Compound  Symmetry  Case  Functional  Remark  Result  measured
Ga₂TeS₂  I4₁md, tetragonal  -  DFT-HSE06  -  calculated least direct gap 3.16 eV  -
rock-salt MgS  Fm-3m  temperature: 300, bands: hse06, carriers: holes, doping: 19  strained cells' stresses (r2SCAN+rVV10)  -  longitudinal modulus, as AMSET was given it 162 GPa  -
La3Mn4Sn4  Immm  -  DFT-r2SCAN  -  largest atomic moment 4.05 μB; magnetisation 0.00 T; size of the spin polarisation at Fermi level 0.00 %; lead of parallel spins over the best other order -109 meV per magnetic atom  -
ordered Ga₀.₂₅Al₀.₇₅P  P4̄3m, cubic  -  DFT-HSE06  -  calculated least direct gap 2.30 eV  -
GeV2O6  P42/mnm  -  r2SCAN+U  -  density 5.18 g/cm³; energy above competing phases 2 meV/atom  -
orthorhombic perovskite SrSnO₃  Pnma, orthorhombic  -  DFT-HSE06  -  calculated band gap 3.64 eV  band gap 4.27 eV (orthorhombic perovskite, indirect)
ThRu2P2  Pnma  temperature: 300  DFT-HSE06  -  lattice thermal conductivity in its best direction at 300 K by the Boltzmann equation in HSE06 13.50 W/(m K); mean lattice thermal conductivity with one isotope of each element at 300 K by the Boltzmann equation in HSE06 11.20 W/(m K); share of the heat-carrying phonons' scattering that is by four-phonon collisions at 300 K by the Boltzmann equation in HSE06 1.6 %; free path beyond which half of the heat is carried at 300 K by the Boltzmann equation in HSE06 100.0 nm; lattice thermal conductivity along a at 300 K by the Boltzmann equation in HSE06 10.57 W/(m K); lattice thermal conductivity along b at 300 K by the Boltzmann equation in HSE06 13.50 W/(m K)  -
ordered Mg₀.₂₅Zn₀.₇₅Te  I4̄2m, tetragonal  -  DFT-r2SCAN  -  electron-phonon coupling λ with 0.05 holes per atom in r2SCAN 0.21; logarithmic mean energy of the phonons that couple with 0.05 holes per atom in r2SCAN 9.2 meV; superconducting temperature by anisotropic theory with 0.05 holes per atom in r2SCAN 0.0 K; superconducting temperature with 0.05 holes per atom in r2SCAN 0.0 K  -
In₆Se₇  P2₁/m, monoclinic  temperature: 600, bands: hse06  Boltzmann transport at a constant relaxation time (r2SCAN's bands fitted to HSE06's, with spin-orbit coupling)  -  Seebeck coefficient without doping at 600 K -65 μV/K  -
CuHg₂AlSe₄  I4̄, tetragonal  -  r2SCANh  -  calculated least direct gap 0.75 eV; density 6.68 g/cm³; energy above competing phases 1 meV/atom  -
W2As2O9  Cmce  -  r2SCANh  -  static permittivity 14.4  -
DySbTe₃  R3m, rhombohedral  -  r2SCAN+rVV10  -  bulk modulus 32 GPa  -
(0001)-oriented Y₂In₂Se₅ surface  P3m1, trigonal  -  r2SCAN+rVV10  -  surface energy 0.14 J/m2  -
LiSr3TaO6  R-3c  element: O  DFT-r2SCAN  -  mean screening shift of O 1s 1.62 eV  -
Li₂MgCdP₂  I4̄2d, tetragonal  -  DFT-r2SCAN  -  net moment 0.00 μB/atom  -
Er₂Mg₂Rh  I4/mmm, tetragonal  -  DFT-r2SCAN  4f levels left out  calculated band gap 0.00 eV  -
BaZn(BO3)F  P-6  carriers: both  HSE06 with spin-orbit coupling where it matters  -  mean electron mass 0.50 m_e  -
PbCd2O4  Imma  -  DFT-HSE06  -  net moment 0.00 μB/atom  -
Hf₂WSi₂  P4/mbm, tetragonal  -  DFT-r2SCAN  -  bulk modulus 191 GPa  -
Cs₂AuHg  Amm2, orthorhombic  -  DFT-r2SCAN  -  volume 44.6 Å³/atom  -
Sc₂AsTe  R3̄m, rhombohedral  wavelength: 633, thickness: 10  DFT-r2SCAN  -  contrast of the reflectance between polarisations at 633 nm 6 points  -
α-Ti₃AlC₂  -  -  r2SCAN+rVV10  -  energy of formation -0.90 eV/atom  -
(101)-oriented Sm₂Mo₂C₃ surface  C2/m, monoclinic  -  DFT-r2SCAN  -  work function 3.30 eV  -
zircon-type DyVO₄  -  -  BSE on r2SCAN  -  linear dichroism of the O K edge 1.55 Mb; depth of the O K edge's first peak under the conduction band by the Bethe-Salpeter equation 2.2 eV  -
LiCoMnO₄  P4₁22, tetragonal  -  DFT-r2SCAN  -  energy of formation -1.93 eV/atom  -
Nd₂Fe₁₅Co₂  R3̄m, rhombohedral  -  DFT-r2SCAN  4f moments left out  largest atomic moment 2.86 μB; magnetisation 1.84 T; size of the spin polarisation at Fermi level 53 %; lead of parallel spins over the best other order 171 meV per magnetic atom  -
Ga2Si2O7  P21/c  -  DFT-r2SCAN  -  energy of formation -2.55 eV/atom  -
Zr₄GeTe₅  C2/m, monoclinic  -  the Boltzmann equation for a metal (on r2SCAN's electron-phonon coupling, with PBEsol's spin-orbit correction)  -  mean free path of electrons at 300 K in r2SCAN, with any correction for spin-orbit coupling 3.8 nm; phonon-limited resistivity at 300 K in r2SCAN, with any correction for spin-orbit coupling 88.80 μΩ cm; resistivity at 300 K of a square wire 8 nm wide in r2SCAN, with any correction for spin-orbit coupling 76.8 μΩ cm; Drude lifetime of the electrons at 300 K in r2SCAN, with any correction for spin-orbit coupling 8.2 fs; ratio of the highest to the lowest resistivity by direction 4.48; phonon-limited resistivity at 300 K along the best direction 60.12 μΩ cm  -
Zn₂SiSe₄  I4̄2m, tetragonal  temperature: 600, carriers: holes, doping: 19  DFT-r2SCAN  -  mobility of holes at 600 K by AMSET along the second-best axis 4 cm²/(V s); share of polar phonons in the pure crystal's scattering of holes at 600 K 92 %; rate at which polar phonons scatter holes in the pure crystal at 600 K 258.2 per ps; mobility with 10¹⁹ holes per cm³ at 600 K by AMSET 3 cm²/(V s); conductivity with 10¹⁹ holes per cm³ at 600 K by AMSET 6 S/cm; peak power factor with holes at 600 K by AMSET along the best axis 18.0 μW/(cm K²)  -
CaGa₂Te₄  Cccm, orthorhombic  -  a fit to the RPA's screening (on r2SCAN's bands)  -  inverse range of the screening 1.15 Å⁻¹  -
(401)-oriented PrPd₂Sn₄ surface  Cmcm, orthorhombic  -  r2SCAN+rVV10  -  work function 4.09 eV  -
(1̄11)-oriented SrZnMn(PO₄)₂ surface  P1̄, triclinic  -  r2SCAN+U  -  surface energy 0.55 J/m2  -